Computed values

Compound	Symmetry	System	Functional	Remark	Result	experimental value
Ca4Ga2Al	R-3m, rhombohedral	neutral Ga self-interstitial (Ga_i), relative to the pure elements, supercell of 28 atoms	PET-OMAD-S (machine-learned potential)	-	formation energy E_f -0.96 eV	-
LaNiSb	P6_3/mmc, hexagonal	-	r²SCAN	-	volume 23.8 Å³/atom	-
Sr4RuFe3O12	P4/mmm, tetragonal	neutral Ru-on-Fe antisite (Ru_Fe) (site 1 of 3), 40 atoms/cell	r²SCAN	-	degree of spin polarisation around EF 39.63 %; maximum atom-resolved spin moment 3.837 μB	-
Tl2PbZrS4	C2/c, monoclinic	neutral H interstitial defect (H_i), 32 atoms/cell	r²SCAN	-	maximum change in position of a host atom 0.323 Å	-
BaLaAgS3	P2_1/m, monoclinic	(0 1 0) face, 6.4-Å-thick slab	HISS+SOC	-	E_vac − E_VBM 5.05 eV	-
iron disilicide	Cmce, orthorhombic	-	LDA	doubtful: it includes the strain energy of another functional's geometry	E_f -0.61 eV atom⁻¹	formation enthalpy = -81.9 kJ/mol
Ti3Co4Zn	R-3m, rhombohedral	Hf substitutional on Ti (Hf_Ti) (14-fold site), substitution level 1/12	optPBE-vdW	-	near-Fermi-level density of states (DOS, window half-width ≈ 0.4 eV) 0.733 states/eV per atom; degree of spin polarisation around EF 26.48 %; total spin magnetic moment of the cell 7.619 μB; maximum atom-resolved spin moment 0.714 μB	-
TiVMo2N4	P3m1, trigonal	-	GGA-PBEsol	-	bulk modulus B 346 GPa	-
Rb2CrCl4	I4/mmm	(100) surface, 7.4 Å film	r²SCAN	-	surface formation energy 0.23 J m⁻²	-
Ba6RhPd2Au	R3, rhombohedral	Pt substitutional on Rh (Pt_Rh), substitution level 1/4	HSE	doubtful: the cells may differ in a second way, such as a distortion that only some of them made, so their differences needn't come from the stated change	substitutional energy -1.27 eV	-
ZrMoAl6	P4/mmm, tetragonal	Nb substitutional on Zr (Nb_Zr), substitution level 1/4	r²SCAN	-	lattice parameter a 3.846 Å; unit-cell edge length c 8.556 Å; average distance from the dopant site to its 12 nearest neighbors 2.829 Å; relative change in volume per atom -1.229 %	-
Ag2SiS3	Cmc2_1, orthorhombic	-	GGA-PBEsol	-	effective mass of electrons 0.20 m_e	-